Simulation summary

| crystal | symmetry | system | method | remark | result |
|---|---|---|---|---|---|
| GaAlPSb | P3m1, No. 156 | neutral Sb-on-P antisite (site 1 of 3), 48-atom cell, from the pure elements | DFT (r2SCAN) | - | defect formation energy 0.6 eV |
| monoclinic ordered K0.5Rb2.5AuBr2 | C2/m | - | hybrid DFT (HSE06) | - | calculated band gap 3.8 eV |
| Sr2FeReO6 | I4/m | (100) surface, 11.0 Å film | hybrid DFT (HSE06) | doubtful | largest local spin magnetic moment μ$_{spin}$ 4.021 Bohr magnetons |
| Zr2Ti2VC5 | R-3m | neutral V vacancy, 40-atom cell, from the pure elements | DFT (LDA) | doubtful: it includes the strain energy of another functional's geometry | defect formation energy 7.2 eV |
| CsCuSe4 | P212121 | neutral Ar interstitial, 48-atom cell | DFT (r2SCAN) | - | largest atomic shift in the host crystal 0.483 angstrom |
| Mg4Au3In | R-3m | (10-10) surface, 5.4 Å film | HISS | doubtful: the cells may differ in a second way, such as a distortion that only some of them made, so their differences needn't come from the stated change | work function Φ 4.0 eV |
| LaAlGe$_2$ | - | (001)-oriented slab, about 7 Å thick (on the ordered crystal's own axes) | rMS-RPBEl | - | calculated band gap 0.0 eV |
| CrSbS3 | Pnma | P substituting for S (next to 2 Cr and 1 Sb), 1 in 24 | PBEsol+DMFT | - | largest local d moment surviving at long times in the paramagnet 3.103 Bohr magnetons; largest instantaneous d-shell magnetic moment 3.316 Bohr magnetons |